Calculated properties

r²SCAN+rVV10 predicts that Al3AsSe3 (Cm) has a rms displacement along one axis at 0 K (Al) of 0.053 Å, a rms displacement along one axis at 0 K (As) of 0.042 Å and a rms displacement along one axis at 0 K (Se) of 0.045 Å.

r²SCAN+U gives SrBiFeTiO6 (R3, #146) a rms displacement along one axis at 0 K (Sr) of 0.041 Å, a rms displacement along one axis at 0 K (Bi) of 0.032 Å, a rms displacement along one axis at 0 K (Fe) of 0.039 Å, a rms displacement along one axis at 0 K (Ti) of 0.038 Å and a rms displacement along one axis at 0 K (O) of 0.058 Å.

r2SCAN predicts that CuSi2P3 (Imm2, #44) has a rms displacement along one axis at 0 K (Cu) of 0.045 Å, a rms displacement along one axis at 0 K (Si) of 0.048 Å and a rms displacement along one axis at 0 K (P) of 0.047 Å.

r²SCAN+rVV10 predicts that PSe (C2/m, #12) has a rms displacement along one axis at 0 K (P) of 0.056 Å and a rms displacement along one axis at 0 K (Se) of 0.052 Å.

r2SCAN predicts that Y2VO4(AsO4) (I-4m2, #119) has a rms displacement along one axis at 0 K (Y) of 0.035 Å, a rms displacement along one axis at 0 K (V) of 0.036 Å, a rms displacement along one axis at 0 K (As) of 0.034 Å and a rms displacement along one axis at 0 K (O) of 0.060 Å.

r2SCAN predicts that Na3VO4·3H2O (R3, #146) has a rms displacement along one axis at 0 K (Na) of 0.067 Å, a rms displacement along one axis at 0 K (V) of 0.041 Å, a rms displacement along one axis at 0 K (O) of 0.066 Å and a rms displacement along one axis at 0 K (H) of 0.130 Å.

r2SCAN gives PdIr2F9 (P321, #150) a rms displacement along one axis at 0 K (Pd) of 0.040 Å, a rms displacement along one axis at 0 K (Ir) of 0.029 Å and a rms displacement along one axis at 0 K (F) of 0.065 Å.

r²SCAN+rVV10 gives MnP2S6 (C2, #5) a rms displacement along one axis at 0 K (Mn) of 0.043 Å, a rms displacement along one axis at 0 K (P) of 0.047 Å and a rms displacement along one axis at 0 K (S) of 0.055 Å.

r2SCAN predicts that BaAg2VSeS3 (P1, #1) has a rms displacement along one axis at 0 K (Ag) of 0.056 Å, a rms displacement along one axis at 0 K (Ba) of 0.044 Å, a rms displacement along one axis at 0 K (V) of 0.047 Å, a rms displacement along one axis at 0 K (Se) of 0.048 Å and a rms displacement along one axis at 0 K (S) of 0.059 Å.

r2SCAN gives SrCrTeO6 (P312, #149) a rms displacement along one axis at 0 K (Sr) of 0.042 Å, a rms displacement along one axis at 0 K (Cr) of 0.038 Å, a rms displacement along one axis at 0 K (Te) of 0.031 Å and a rms displacement along one axis at 0 K (O) of 0.056 Å.

r²SCAN+rVV10 predicts that MnGa2Te3S (P1, #1) has a rms displacement along one axis at 0 K (Mn) of 0.052 Å, a rms displacement along one axis at 0 K (Ga) of 0.046 Å, a rms displacement along one axis at 0 K (Te) of 0.041 Å and a rms displacement along one axis at 0 K (S) of 0.055 Å.

r²SCAN+rVV10 gives SiSe2 (I-42d) a rms displacement along one axis at 0 K (Si) of 0.049 Å and a rms displacement along one axis at 0 K (Se) of 0.046 Å.

r²SCAN+U predicts that GdCrO4 (I4122) has a rms displacement along one axis at 0 K (Gd) of 0.031 Å, a rms displacement along one axis at 0 K (Cr) of 0.037 Å and a rms displacement along one axis at 0 K (O) of 0.061 Å.

r2SCAN gives TbBS3 (Pna21) a rms displacement along one axis at 0 K (Tb) of 0.037 Å, a rms displacement along one axis at 0 K (B) of 0.061 Å and a rms displacement along one axis at 0 K (S) of 0.052 Å.

r²SCAN+rVV10 gives Cs2Pt3Se4 (Fmmm) a rms displacement along one axis at 0 K (Cs) of 0.049 Å, a rms displacement along one axis at 0 K (Pt) of 0.035 Å and a rms displacement along one axis at 0 K (Se) of 0.043 Å.

r²SCAN+rVV10 gives BaAu2SnS4 (C2221) a rms displacement along one axis at 0 K (Ba) of 0.045 Å, a rms displacement along one axis at 0 K (Au) of 0.040 Å, a rms displacement along one axis at 0 K (Sn) of 0.041 Å and a rms displacement along one axis at 0 K (S) of 0.055 Å.

r2SCAN predicts that HgZn(SeCN)4 (I-4, #82) has a rms displacement along one axis at 0 K (Hg) of 0.047 Å, a rms displacement along one axis at 0 K (Zn) of 0.054 Å, a rms displacement along one axis at 0 K (C) of 0.073 Å, a rms displacement along one axis at 0 K (N) of 0.084 Å and a rms displacement along one axis at 0 K (Se) of 0.057 Å.

r²SCAN+rVV10 predicts that Ag2HgGeTeS3 (Cm) has a rms displacement along one axis at 0 K (Ag) of 0.057 Å, a rms displacement along one axis at 0 K (Hg) of 0.049 Å, a rms displacement along one axis at 0 K (Ge) of 0.043 Å, a rms displacement along one axis at 0 K (Te) of 0.043 Å and a rms displacement along one axis at 0 K (S) of 0.056 Å.

r²SCAN+rVV10 gives Ag2CdSnSe2S2 (Fmm2, #42) a rms displacement along one axis at 0 K (Ag) of 0.061 Å, a rms displacement along one axis at 0 K (Cd) of 0.050 Å, a rms displacement along one axis at 0 K (Sn) of 0.041 Å, a rms displacement along one axis at 0 K (Se) of 0.050 Å and a rms displacement along one axis at 0 K (S) of 0.056 Å.

r²SCAN+rVV10 predicts that Pd(AsF6)2 (P-1, #2) has a rms displacement along one axis at 0 K (Pd) of 0.039 Å, a rms displacement along one axis at 0 K (As) of 0.039 Å and a rms displacement along one axis at 0 K (F) of 0.065 Å.

r2SCAN gives MnAl2Se2S2 (C2, #5) a rms displacement along one axis at 0 K (Mn) of 0.051 Å, a rms displacement along one axis at 0 K (Al) of 0.053 Å, a rms displacement along one axis at 0 K (Se) of 0.045 Å and a rms displacement along one axis at 0 K (S) of 0.054 Å.

r2SCAN predicts that BiZn2SbO6 (R3, #146) has a rms displacement along one axis at 0 K (Bi) of 0.032 Å, a rms displacement along one axis at 0 K (Zn) of 0.046 Å, a rms displacement along one axis at 0 K (Sb) of 0.031 Å and a rms displacement along one axis at 0 K (O) of 0.059 Å.

r2SCAN gives MgInAlF6 (P312, #149) a rms displacement along one axis at 0 K (Mg) of 0.054 Å, a rms displacement along one axis at 0 K (In) of 0.057 Å, a rms displacement along one axis at 0 K (Al) of 0.049 Å and a rms displacement along one axis at 0 K (F) of 0.065 Å.

r2SCAN gives Cu4In3AlSe8 (P1, #1) a rms displacement along one axis at 0 K (Cu) of 0.055 Å, a rms displacement along one axis at 0 K (In) of 0.042 Å, a rms displacement along one axis at 0 K (Al) of 0.053 Å and a rms displacement along one axis at 0 K (Se) of 0.043 Å.